Cu4GeO4 [P42/nmc]
functional: r2SCAN+U
magnetization M: 0.00 μB/atom